Sc₁₂C₅S in C2/m, no. 12 by r2SCAN => magnetisation 0.022 T, spin polarisation at Fermi level -28 %